lithium copper germanide (Li2CuGe) (space group F-43m, No. 216), (1 1 0) surface, thickness t = 8.5 Å by PET-MAD-S 1.6 (machine-learned potential) → E_surf 1.0 J/m2
wurtzite InSb(11-20) slab, thickness t = 4.5 Å by PBE → conduction band minimum below the vacuum level 3.6 eV; vs experiment: InSb (F-43m): electron affinity = 4.59 eV (300 K)
vanadium tantalum carbide (VTaC2), (11-20) slab, thickness ≈ 9 Å, indexed as {110} in the underlying cubic cell, Hf substituted for the outermost V by WC → near-Fermi-level density of states (DOS, window half-width ≈ 0.2 eV) 0.474 states/eV per atom
BaSrF2Cl2 (space group Imma), (110) surface, 8.6 Å film by revTPSS → ionization energy 6.5 eV